compound, symmetry, method, remark, highest zone-center phonon [cm⁻¹]
MnCuCaGe2, I-4m2, r2SCAN, without LO-TO splitting, 246